Calculated properties

## amorphous SiO2 with 4.1 OH per nm², tetraisopropoxohafnium adsorbed on a full inhibitor layer of bis(dimethylamino)dimethylsilane (bound by SiMe2(NMe2)2 + H* → SiC4H12N* + C2H7N; 2.1 per nm²), 1.45 nm² cell, gas at 10 Pa
transition-state theory on rev-vdW-DF2//r2SCAN+rVV10 results
remark: not checked against measurements; one patch of a glass that a learned potential made; the slab has a lower form; with estimated vibrations
log10 θ_eq of the intact molecule at 250 °C, neglecting reactions: -9.6